First-principles data

r2SCAN+rVV10 gives the reaction O-Si(SiCl3)Cl2* + N2H4 → O-Si(SiCl3)Cl(NHNH2)* + HCl (co-reactant's ligand exchange; following O-H* + Si2Cl6 → O-Si(SiCl3)Cl2* + HCl; the grafted Si is bonded to one O of the surface; SiCl3 = trichlorosilyl) on OH-terminated α-cristobalite SiO2(101) with 4.9 OH nm⁻² as single silanols (simulation cell of area 1.63 nm²) a zero-point energy correction to the adsorption energy before reaction of 0.12 eV and a zero-point contribution to the reaction energy, with reactants and products each at infinite separation of -0.09 eV.